Computed values

We ran a mean-field microkinetic model on optB88-vdW//rev-vdW-DF2 (worse than guessing on published processes) on thermal ALD of Ir on Ir(100) from IrCp(CO)2, then O3 (doses: 10 Pa for 2 s then 100 Pa for 10 s, with 5 s purges) (remark: this model missed its lab check; the precursor already loosens a ligand as it lands; the model has no sink for the precursor's carbon, so any that stays limits growth; self-limited growth; the outcome rests on a by-product's vapour pressure, which is very unsure) and found that its net growth per cycle (GPC) of Ir at 400 °C is 2.8 atoms/nm².